First-principles data

formula; space group; theory; result
C10H10O12Zn2; P21/c; r2SCAN+rVV10; "energy above hull (E_hull) 109 meV atom⁻¹; cohesive energy 4.96 eV/atom; crystal density 2.24 g cm⁻³"
Ti5Ga; P-62m; DFT (r2SCAN); "volume-normalised absorption cross-section of a small spherical particle in water over 400–700 nm 13 μm²/μm³; volume-normalised absorption cross-section of a small spherical particle in water over 700–1350 nm 3.6 μm²/μm³"
Bi4SiSe7; P-3m1; r2SCAN+rVV10; valence-band separation Ev1 − Ev2 0.10 eV
La4CoCu; P21/m; DFT (r2SCAN); magnetization M 0.00 μB/atom
IrPd3Sn4; Pm; DFT (r2SCAN); "G-modulus 44.1 GPa; modulus of elasticity in tension 118 GPa; Poisson ratio (ν) 0.34; crystal density 10.6 g cm⁻³; bulk modulus B 119 GPa; universal anisotropy factor AU 2.2"
YMgAu4Ga2; R-3m; DFT (r2SCAN); B0 97 GPa
Ba3FeRhO6; R-3c; r2SCAN+U; electron effective mass m* 31.00 m0
BaY2Se3; P-3m1; r2SCAN+rVV10; E_form -2.15 eV/atom
Ta3Ru4Ga; P4/mmm; DFT (r2SCAN); "orbital-resolved DOS at EF for Ta 5d (eV⁻¹ per Ta atom) 0.85; orbital-resolved DOS at EF for Ru 4d (eV⁻¹ per Ru atom) 0.75; orbital-resolved DOS at EF for Ga 4s (eV⁻¹ per Ga atom) 0.054; orbital-resolved DOS at EF for Ga 4p (eV⁻¹ per Ga atom) 0.15"
Hf2ZrRh4Si4; Immm; DFT (r2SCAN); "450 nm reflectance 50 %; 550 nm reflectance 50 %; 633 nm reflectance 51 %; 650 nm reflectance 51 %"
ZrOF2; Pnna; DFT (r2SCAN); "m*_DOS (electrons) 3.2 m0; effective density of states for electrons at room temperature 1.5e+20 per cm³; CB1–CB2 separation 0.00 eV; effective mass of holes 2.4 m0; DOS effective mass m*_DOS (holes) 11 m0; hole effective density of states (Nv) at room temperature 9.5e+20 per cm³"
LaMg2Pd2; I4/mmm; DFT (r2SCAN); cell volume per atom 21.5 Å3/atom
Tl2CO3; C2/m; r2SCAN+rVV10; electron effective mass m* 0.59 m0
Pt2Si3; P63/mmc; DFT (r2SCAN); bandgap calculated with spin–orbit coupling (SOC) 0.00 eV
Mg8Pd2Au; C2/m; DFT (r2SCAN); cell volume per atom 19.0 Å3/atom
W2Ru5AlB2; P4/mbm; DFT (r2SCAN); bandgap calculated with spin–orbit coupling (SOC) 0.00 eV